Computed values

rocksalt InAs, Cd dopant on an In site (Cd_In), sublattice concentration 1/16; PBEsol; a: 5.648 Å; mean dopant–neighbour distance over the 6 closest atoms: 2.833 Å; ΔV_atom/V_atom: -0.414 %
Ti4Fe5Ga (P4/mmm), (110) surface, 4.1 Å film; r2SCAN+rVV10 (remark: doubtful); E_vac − EF: 4.22 eV
Sb₃Se₄ (R-3m, no. 166), ultrathin sheet, 2 monolayers; rVV10; E_vac − EF: 4.70 eV
InGaAl₂N₄ (Amm2, no. 38), neutral antisite In on the Ga sublattice (In_Ga), 32 atoms per supercell, pure elements as reference; SCAN+rVV10 (remark: doubtful: it includes the strain energy of another functional's geometry); E_form: 1.03 eV